| crystal | symmetry | case | theory | result |
|---|---|---|---|---|
| BeGaN₃Si | Cc, no. 9 | - | DFT-HSE06 | computed lowest direct bandgap 5.80 eV; computed fundamental gap including spin–orbit effects 5.80 eV; density ρ 4.46 g/cm³; energy relative to competing phases 31 meV/atom |
| Al₉Ba₂Ir₉ | Amm2, no. 38 | - | r2SCAN+rVV10 | shear modulus 80 GPa; modulus of elasticity in tension 206 GPa |
| Ag₁₆AtIn₁₆PS₁₅Se₁₅ | P1, no. 1 | - | HSEsol | enthalpy of formation -0.5 eV/atom |
| Sc2ReSi2 | C2/m | - | DFT-r2SCAN | average energy of a set of vacancies 2.04 eV |
| Pd₂SbTe₆ | R-3, no. 148 | - | r2SCAN+rVV10 | shear modulus 26 GPa; modulus of elasticity in tension 68 GPa |
| In₃Se₂Te₂ | C2/m, no. 12 | (201) facet | r2SCAN+rVV10 | electron work function 4.5 eV |
| TlV8Se14S2 | Pmm2 | - | DFT-r2SCAN | site magnetic moment (max.) 1.16 μ_B; magnetization 0.00 T |
| Be₁₅PtSe₁₆ | C2/m, no. 12 | - | r2SCANh | computed electronic band gap 1.1 eV |
| C₂N₇Ta₉ | R-3m, no. 166 | - | DFT-r2SCAN | density ρ 14.90 g/cm³; energy relative to competing phases 44 meV/atom; cohesive energy per atom 7.85 eV/atom; DOS(E_F) 0.07 per eV per atom |
| CoGaGe₂Ni | P3m1, no. 156 | (01-11) facet, no spin | DFT-PBEsol | surface energy per unit area 1.1 J/m2 |
| ZnHfTa2O8 | C2/c | - | DFT-r2SCAN | ε_∞ 4.66; frequency of the lowest-lying optic mode at the zone centre 65 cm^-1; highest zone-centre vibrational frequency including the LO shift 849 cm^-1 |
| C₂ReSc | P6₃/mmc, no. 194 | (20-23) facet | DFT-r2SCAN | surface energy per unit area 2.6 J/m2 |
| Li₆O₄₈Sb₁₇Ta | C2/m, no. 12 | - | DFT-HSE06 | computed electronic band gap 2.6 eV |
| LiSe₂Tb | R-3m, no. 166 | - | DFT-r2SCAN | shear modulus 27 GPa; modulus of elasticity in tension 66 GPa |
| Hf₂N₃Sc | P-3m1, no. 164 | - | DFT-r2SCAN | net magnetization 0.0 Bohr magnetons per atom |
| beta-Li₂O₃Ti | - | (13-3) facet | DFT-r2SCAN | surface energy per unit area 0.9 J/m2 |
| MgN₄Re₂ | Pbcn, no. 60 | - | DFT-HSE06 | computed electronic band gap 0.9 eV |
| Au₄CuIn₂₀LiNaRh₅ | Cm, no. 8 | - | DFT-r2SCAN | density ρ 9.07 g/cm³; energy relative to competing phases 45 meV/atom; cohesive energy per atom 3.32 eV/atom; DOS(E_F) 0.41 per eV per atom |
| HgIn₂S₄ | R3m, no. 160 | - | r2SCAN+rVV10 | bulk modulus 75 GPa |
| MoN₂Ti | Imm2, no. 44 | - | DFT-r2SCAN | density ρ 7.30 g/cm³; energy relative to competing phases -8 meV/atom; cohesive energy per atom 6.22 eV/atom; DOS(E_F) 0.07 per eV per atom |
| Ba8Hf6O19(O2) | P1 | - | DFT-HSE06 | computed electronic band gap 4.8 eV |
| Pd11Ag24Po | Cm | - | DFT-r2SCAN | density ρ 10.90 g/cm³; energy relative to competing phases 32 meV/atom; cohesive energy per atom 3.28 eV/atom; DOS(E_F) 0.27 per eV per atom |
| WCS | P63mc | (10-10) surface | DFT-r2SCAN | surface energy per unit area 2.1 J/m2 |
| Cl₃₁Re₈Se₈Te₈Tl | P1, no. 1 | - | HSE06+D3 | net magnetization 0.0 Bohr magnetons per atom |